DFT results

## Sr2Ca6Ir (space group Fm-3m)
DFT-r2SCAN results
remark: the magnetic order is undecided
net magnetic moment: 0.00 μB/atom

## Gd2S3-type Y₂O₃
DFT-r2SCAN results
net magnetic moment: 0.00 μB/atom

## LaMg4Pd (space group Cmcm)
DFT-r2SCAN results
net magnetic moment: 0.00 μB/atom

## DyFe₂B₂ (space group Fddd)
DFT-r2SCAN results
remark: 4f moments left out
net magnetic moment: 0.00 μB/atom

## CaZnTeS (space group R3m)
DFT-r2SCAN results
net magnetic moment: 0.00 μB/atom

## TaSb₃O₇ (space group P1̄)
r2SCAN+rVV10 results
net magnetic moment: 0.00 μB/atom

## Al₂TeSe₂ (space group Cc)
r2SCAN+rVV10 results
net magnetic moment: 0.00 μB/atom

## columbite-type MgV₂O₆
DFT-r2SCAN results
net magnetic moment: 0.00 μB/atom

## Na₃BiO₄ (space group P2/c)
DFT-HSE06 results
net magnetic moment: 0.00 μB/atom

## Re2N (space group P63/mmc)
rev-vdW-DF2 results
net magnetic moment: 0.00 μB/atom

## CoIn₆O₁₂ (space group R3̄)
DFT-r2SCAN results
net magnetic moment: 0.16 μB/atom

## Tb₅S₇ (space group C2/m)
r2SCAN+rVV10 results
remark: 4f moments left out
net magnetic moment: 0.00 μB/atom

## GeNb₂O₆ (space group C2/c)
DFT-HSE06 results
net magnetic moment: 0.00 μB/atom

## MgZn₂Sb₂ (space group P3̄m1)
optB86b-vdW results
net magnetic moment: 0.00 μB/atom

## Cs₂AgCd (space group Cmcm)
DFT-r2SCAN results
net magnetic moment: 0.00 μB/atom

## BaZn₂(AsO₄)₂ (space group P2₁/c)
DFT-r2SCAN results
net magnetic moment: 0.00 μB/atom